Computed values

With RPBE on PBEsol geometries, we obtain for W-site Ru impurity at the screw dislocation (b = 1/2⟨111⟩) in cubic W (space group Im3̄m, no. 229) (Burgers vector 1/2⟨111⟩, line along ⟨111⟩, one defect per 8.2 Å of line) (remark: the same calculation in r2SCAN missed its lab check) a binding energy to the dislocation (positive = attractive) of 0.73 eV.
With r2SCAN-D4//ωB97X-D3(BJ), we obtain for the gas-phase dissociative ionization e⁻ + BHF2 → BHF + F⁺ + 2 e⁻ (remark: not checked against measurements) a thermochemical reaction threshold ΔE(0 K) of 24.77 eV.
With a collision-limit estimate on ωB97M-V//PBE0-D3(BJ), we obtain for the gas-phase reaction AlH2(NMe2) → AlH2 + NMe2 (remark: not checked against measurements) a log₁₀ of the upper-bound high-pressure-limit rate coefficient in s⁻¹ at 200 °C of -25.4, a log₁₀ of the upper-bound high-pressure-limit rate coefficient in s⁻¹ at 300 °C of -17.7 and a log₁₀ of the upper-bound high-pressure-limit rate coefficient in s⁻¹ at 400 °C of -12.3.
Calculations on the gas-phase reaction CrO₂(OH)₂⁻ → CrO₂(OH) + OH⁻ with ωB97M-V//ωB97X-D3(BJ) (remark: not checked against measurements; unsure, as CCSD(T) disagrees; the double hybrid and the other functionals disagree) yield an E_diss at 0 K of 4.47 eV.
Calculations on an adlayer of atomic N on Mo(111) (1.2 nm² cell) with r2SCAN+rVV10//rev-vdW-DF2 yield an average formation energy per adsorbate with respect to N₂ gas, 0.8 adsorbates/nm² of -1.66 eV and an average formation energy per adsorbate with respect to N₂ gas, 5.8 adsorbates/nm² of -1.69 eV.
Calculations on the amorphous form of MgSiO₃ with r2SCAN+rVV10 (remark: a learned potential made the glass) yield a density of 2.81 g cm⁻³.
Calculations on a (100) slab of tetragonal In (space group I4/mmm, no. 139) (body-centred tetragonal structure, 16.1 Å slab, relaxed in the 1×1 cell, cut between atomic planes 1.61 Å apart, for the In atom 1.44 Å below the outermost atom) with r²SCAN (remark: in r2SCAN the structure is unstable, or nearly so, even before it's strained) yield an atomic displacement along the outward surface normal from the bulk-truncated position of 0.00 Å, an in-plane displacement from the bulk position of 0.00 Å, a Bader charge of -0.01 e and a d_min(In-In) of 3.227 Å.
Calculations on an individual W atom on the (0001) surface of Ru with transition-state theory on RPBE with r2SCAN+rVV10's prefactor (remark: the same calculation in r2SCAN+rVV10 missed its lab check on barriers) yield a hop frequency per pathway in the easiest direction at 25 °C of 120 s⁻¹, a hop frequency per pathway in the easiest direction at 100 °C of 14000 s⁻¹, a hop frequency per pathway in the easiest direction at 250 °C of 3.2e+06 s⁻¹ and a hop frequency per pathway in the easiest direction at 400 °C of 6.5e+07 s⁻¹.
Calculations on an O atom (bonded to 2 In and 2 Zn; 3.89 Å from the defect) at interstitial H (charge +1; as a hydroxyl; nearest metals In at 2.5 Å, In at 2.7 Å, In at 2.7 Å, Zn at 2.8 Å and Zn at 2.9 Å) in In-Zn-O in the amorphous phase (In:Zn at. ratio 1:1) with r²SCAN (remark: such values missed their lab check; a learned potential made the glass; includes a lasting rearrangement of the glass) yield an oxygen-17 quadrupolar coupling C_Q of 0.93 MHz and an asymmetry parameter η of the electric field gradient tensor of 0.79.
Calculations on D03 Ni₃Sb (r2SCAN structure) with r2SCAN + Boltzmann transport with a constant mean free path (remark: this method missed its lab check; the lattice has imaginary phonons at 295 K in one or more functionals; the bands' parts of the mean Hall coefficient nearly cancel, so unequal scattering could change even its sign) yield an apparent Hall density at T = 295 K based on the magnitude of the average R_H of 46.0 ×10²² cm⁻³ and a Hall mobility per nm of mean free path at 295 K of 0.200 cm² V⁻¹ s⁻¹.
Calculations on the mean spectrum of 8 random O atoms in amorphous In-Zn oxide (In:Zn = 1:3) (defect-free, quenched sample 2, 1 eV broadening, energy scale calibrated to ZnO's measured peak) with r2SCAN with a full core hole (remark: such values missed their lab check; a learned potential made the glass) yield an O K-edge XANES onset energy at σ = 0.25 Mb of 531.71 eV, a centroid energy of the O K-edge absorption spectrum between 528 and 548 eV of 538.51 eV, an energy of the 1st of 2 peaks in the oxygen K-edge X-ray absorption spectrum of 534.5 eV and an absorption peak position E_peak at the O K edge (peak 2 of 2) of 537.6 eV.
Calculations on a zirconium self-interstitial in m-ZrO₂ (in its lowest form at each charge) with HSE06 (remark: the supercell may bias an open shell's anisotropy; not checked against measurements) yield a ∂E^f/∂ε_biax, (001) plane, tensile ε > 0, q = +3, E_F = VBM of -185 meV/% and a slope of defect formation energy vs. tensile strain, uniaxial stress along [100], charge +3, Fermi level at the valence band edge of -30 meV/%.